DFT results

formula, system, functional, remark, stable charge state q at E_F = E_V (amorphous Al2O3) [e], stable charge state at the CBM of amorphous Al2O3 [e]
oxygen vacancy near the a-Al2O3/a-SiO2 interface, distance from interface 1 into the amorphous Al2O3: 2.6 Å, DFT-r2SCAN, one site in one model; shallow levels aren't counted; includes a wider rearrangement of the stack; a lower structure may be missing, 2, -2